Computed values

| compound | symmetry | system | theory | electron affinity [eV] |
|---|---|---|---|---|
| RbIn4I5 | I4/m | (110) surface, 7.7 Å film | r2SCAN | 2.64 |